At the transition-state theory on r2SCAN+rVV10 level, H2O adsorbed on a full inhibitor layer of ethanol (bound by EtOH → C2H5O* + ½ H2; 5.7 per nm²) on clean (0001) surface of ruthenium (surface cell area 1.57 nm²) (remark: this method missed its lab check on layers' densities and losses; includes a rearrangement of the surface) shows an Arrhenius activation energy E_a,des for desorption of the intact molecule, T = 250 °C of 0.54 eV, a lg(A/s⁻¹) for desorption of the undissociated molecule, T = 250 °C of 16.9, a log10(k_des/s⁻¹) for molecular desorption at 150 °C of 10.4, a log10(k_des/s⁻¹) for molecular desorption at 250 °C of 11.7, a log10(k_des/s⁻¹) for molecular desorption at 350 °C of 12.5 and a log10(k_des/s⁻¹) for molecular desorption at 450 °C of 13.1.
According to RPBE at r2SCAN's lattice, Si(N) in gallium nitride (GaN) (charge -1, C3v symmetry, local vibrational mode: the highest of 2, 2-fold degenerate, in a phonon gap) (remark: its lab check passed, but had no case like this) has a harm. freq. of 513 1/cm.
At the scalar-relativistic r2SCAN level, the Li–Sc pair (neutral atoms, isolated) (lowest-energy electronic solution found, vs. two non-interacting atoms) (remark: not checked against measurements) shows an interatomic potential at 0.3 Å of 681.8 eV, an interatomic potential at 0.35 Å of 473.5 eV, an interatomic potential at 0.4 Å of 338.3 eV, an interatomic potential at 0.45 Å of 248.8 eV, an interatomic potential at 0.5 Å of 188.5 eV and an interatomic potential at 0.6 Å of 116.1 eV.
At the ωB97M-V/SMD//B3LYP-D4 level, the intermediate in the aqueous oxidation of the Si-H bond of Si(GeH3)F2-H (a cluster model of SiGe) by HO2⁻ (3 further explicit waters, etchant at 1 mol/L, multistep oxidation; at this point: adduct) shows a Wiberg bond index (WBI) for the Si-H bond to the departing group of 0.85, an intrinsic atomic orbital partial charge on the central silicon atom of 1.36 e, a net atomic charge of the leaving H from IAO population analysis of -0.23 e and a Wiberg bond order of the new Si–O bond of 0.53.
According to r2SCAN+rVV10//rev-vdW-DF2, an adsorbed I atom on Si-terminated tetragonal MoSi2(112) in the presence of preadsorbed O (12.1 atoms nm⁻²) (supercell area of 1.24 nm²) (remark: the same calculation in rev-vdW-DF2 missed its lab check on clean surfaces; the surface itself rearranges; the layer has a lower arrangement that the search missed; may include a further rebuilding of the surface) has an adsorbate binding energy (negative = attractive) of -2.22 eV and a change in adsorption energy relative to the clean surface (positive = weaker binding) of 0.58 eV.
According to r2SCAN+rVV10, Li/In co-substituted wurtzite ZnO with cation-site fractions of 25% Li and 25% In (zero stress, one Zn24Li12In12O48 special quasirandom structure (SQS)) has an average Born dynamical charge of O transverse to the c axis of -2.01 e and a mean transverse (Born) effective charge Z*_T of O for displacement and polarization along c of -2.11 e.
According to r²SCAN, an O atom (bonded to 2 Ga and 1 Zn; 3.41 Å from the defect) at an O vacancy holding one H (charge +1; as H on metal; the missing O was bonded to 2 In, 1 Ga and 1 Zn; nearest metals In at 2.1 Å, Zn at 2.2 Å, Ga at 2.2 Å, In at 2.8 Å and Ga at 3.3 Å) in amorphous InGaZnO4 (cooled at 3 K/ps) (remark: not checked against measurements; a learned potential made the glass; includes a lasting rearrangement of the glass; without the cell's charged background, about 0.2 eV higher per unit of positive charge; with the core hole its sign may differ) has an initial-state O 1s core-level binding energy shift relative to the O average in the defect-free film of 0.11 eV and an initial-state oxygen 1s core-electron binding energy minus that of the same atom without the defect of -0.04 eV.
At the B3LYP-D4/C-PCM level, the SiO2 model cluster SiF3-OSi(OH)3 at the second transition state of its silicon–oxygen bond scission by HCl in aqueous medium (3 further explicit waters, etchant at 1 mol/L, its parts already together, associative path; at this point: H transfer) shows a Si-O bond distance (bond to the leaving group) of 1.831 Å and a modulus of the imaginary frequency ω_i of 510 1/cm.
According to r2SCAN (VASP), Li on Ag's site at the intrinsic stacking fault on (111) in Ag (#225) (relative to the bulk site) (remark: not checked against measurements) has an E_site at d = 1.2 Å from the fault center (hexagonal layer) of -0.005 eV, a site energy at 3.6 Å from the fault center (cubic stacking) of 0.001 eV, a site energy at 5.9 Å from the fault center (cubic stacking) of 0.001 eV and a site energy at 10.7 Å from the fault center (cubic stacking) of 0.000 eV.
According to rev-vdW-DF2, the reaction Ni(iPr-amd)2* → Ni(CH3CH(CH3)NC(CH3)NC(CH3)CH3)(iPr-amd)* + H* on Al/Ni-terminated NiAl(110) (iPr-amd: N,N'-diisopropylacetamidinate) (remark: this method missed its lab check) has a forward barrier E_a,fwd, referenced to the adsorbed reactant of 1.16 eV and a transition-state level on the energy profile, with the gas-phase reactant as zero of -0.91 eV.
According to HSE06//r2SCAN+rVV10, the reaction HF(g) → HF(surface, split or whole) on HF-dosed m-HfO2(-111), initially clean, at an uptake of 3.1 HF nm⁻² (1.31 nm² supercell) (remark: not checked against measurements; a rebuilt layer, which a real surface needn't reach) has a mean energy change of the reaction on going from zero to this coverage of -1.84 eV and an avg. reaction energy, initial coverage 1.5 nm⁻², final coverage as stated of -1.79 eV.
At the HSE06 ΔSCF on r2SCAN geometries level, an O atom (of a hydroxyl; neighbours Zn at 2.05 Å (which has 4 O), Zn at 2.05 Å (4 O), Zn at 2.15 Å (4 O); H at 0.987 Å; 0.99 Å from the defect) at interstitial H (charge +1; as a hydroxyl; nearest metals Zn at 2.5 Å, Zn at 2.5 Å, Zn at 2.6 Å, Zn at 2.7 Å and Ga at 3.2 Å) in amorphous In-Ga-Zn-O (In:Ga:Zn = 1:1:4) (remark: a learned potential made the glass; without the cell's charged background, about 0.2 eV higher per unit of positive charge) shows an O 1s chemical shift in binding energy, referenced to the average of all O sites in the defect-free film of 1.69 eV.
At the scalar-relativistic ωB97M-V level, the Y–Bi pair (neutral atoms, isolated) (lowest-energy electronic solution found, vs. two non-interacting atoms) (remark: not checked against measurements; lacks spin-orbit coupling, which matters here) shows an interatomic potential at 1.1 Å of 198.0 eV, an interatomic potential at 1.2 Å of 134.2 eV, an interatomic potential at 1.3 Å of 92.34 eV, an interatomic potential at 1.4 Å of 63.87 eV, an interatomic potential at 1.5 Å of 44.10 eV and an interatomic potential at 1.6 Å of 30.20 eV.
According to r²SCAN, an O atom (of a hydroxyl; neighbours Zn at 2.01 Å (which has 4 O), In at 2.25 Å (5 O), In at 2.27 Å (6 O); H at 0.989 Å; 0.99 Å from the defect) at interstitial H (charge -1; as a hydroxyl; nearest metals Zn at 2.6 Å, In at 2.7 Å, In at 2.8 Å, In at 3.0 Å and Ga at 3.2 Å) in amorphous In-Ga-Zn oxide (In:Ga:Zn = 2:2:1) (remark: not checked against measurements; a learned potential made the glass; metals trap two of the electrons, and in HSE06 such forms are almost never as stable as charge +1; includes a lasting rearrangement of the glass; without the cell's charged background, about 0.2 eV higher per unit of positive charge; with the core hole its sign may differ) has an initial-state O 1s core-level binding energy shift relative to the O average in the defect-free film of 0.45 eV and an initial-state oxygen 1s core-electron binding energy minus that of the same atom without the defect of 0.20 eV.
According to ωB97M-V with measured sublimation enthalpies, the reaction RhH(PF3)4(g) + 23/2 CH3CH(CH3)OH(g) → Rh(s) + 23/2 CH3C(CH3)O(g) + 4 PH3(g) + 12 HF(g) (remark: this method missed its lab check) has a reaction enthalpy at 298 K of 14.56 eV.
At the rev-vdW-DF2 level, NH2 adlayer on Si-terminated Mo3Si(110) (supercell area of 1.35 nm²) (remark: the surface itself rearranges) shows a Φ at 11.8 adsorbates per nm² of 2.37 eV, an average QTAIM (Bader) charge per adsorbate at 11.8 nm⁻² of -0.70 e, a Φ at 14.8 adsorbates per nm² of 2.54 eV and an average QTAIM (Bader) charge per adsorbate at 14.8 nm⁻² of -0.77 e.